First-principles data

* Rb2HfCl6 (rubidium hafnium chloride), (10-11) slab, about 12 Å thick ({111} on the underlying cubic axes), with Tl for the outermost Rb: mTASK theoretical band gap 5.7 eV
* Sn3Pt2S8Se2 (space group P3m1, #156), As-for-S substitution (As_S) (site 5 of 8), 1 in 24: PET-MAD-S 1.6+D3(BJ) (machine-learned potential) substitution energy E_sub 0.5 eV
* Sr2Pd3Ge (space group R-3m, #166), neutral Ge vacancy defect (Vac_Ge), 24-atom cell: r2SCAN meta-GGA average DOS within approximately ±0.4 eV of the Fermi level 0.381 states/eV per atom
* ordered Cd0.25Hg0.75S (space group Pmn21, #31), Zn-for-Cd substitution (Zn_Cd), 1 in 4: evGW@r²SCAN theoretical largest gap near E_F 0.451 eV, theoretical energy separation between the highest filled and lowest empty states 0.451 eV
* Ti3Nb2Ru5 (space group P2/m, #10): HSE06 hybrid DFT (remark: doubtful: it includes the strain energy of another functional's geometry) ΔE_f -0.7 eV per atom
* CaY3Si8 (space group P-4m2, #115): r²SCAN+SOC average DOS within approximately ±0.4 eV of the Fermi level 0.327 states/eV per atom
* GeSbTe3, Pb-for-Sb substitution (Pb_Sb) in a sheet, 1 in 8: v2-sregTM average DOS within approximately ±0.4 eV of the Fermi level 0.525 states/eV per atom
* LuYO4 (space group Cm), (010) surface, 3.6 Å film: MACE-MPA-0 (machine-learned potential) surface energy per unit area 1.2 J/m^2
* Hf6Fe5Ni (space group Immm): DFT (PBEsol) θ_D^el 312.9 K
* ordered Cd0.75Zn0.25Se (space group P-43m, #215), neutral Zn-on-Cd antisite defect (Zn_Cd), 32-atom cell: HLE16 theoretical largest gap near E_F 1.931 eV, theoretical energy separation between the highest filled and lowest empty states 1.931 eV
* Hf2Zr2TaSe10 (space group P-3m1, #164), neutral native Hf interstitial (Hf_i), 45-atom cell: HSE06+D3(BJ) average DOS within approximately ±0.4 eV of the Fermi level 0.283 states/eV per atom
* NbW6Mo5 (space group Immm): HISS theoretical band gap 0.0 eV
* Cu6Zn5Al (space group C2/m, #12): r2SCAN meta-GGA cell length a 4.154 Å, unit cell dimension b 12.48 Å, cell length c 5.789 Å
* TiNbCo4Al2 (space group P4/mmm, #123): AM05 (remark: doubtful: it includes the strain energy of another functional's geometry) energy of mixing ΔE_mix (reference states: TiCo2Al and NbCo2Al, both in space group Fm-3m) 3.770 meV per atom
* chalcopyrite AIS, Zn-for-In substitution (Zn_In), 1 in 8: vdW-DF3-opt1 (remark: doubtful: it includes the strain energy of another functional's geometry) substitution energy E_sub 0.5 eV
* BaCdBiF, (100) film, about 9 Å thick (on the ordered crystal's own axes), with P for the outermost Bi: DFT (PBEsol) mean NN distance 2.596 Å, geometric thickness (center to center of the outermost atoms) 6.654 Å, distance from a substituent to the closest unsubstituted atom of the slab 2.609 Å